DFT results

compound & space group & system & functional & remark & maximum zone-center phonon frequency (no LO-TO splitting) [cm^-1] \\
\hline
tetragonal tungstic oxide & P4/nmm, #129 & shear strain of +1.5% between the [001] and [110] directions & optB88-vdW & without LO-TO splitting & 981 \\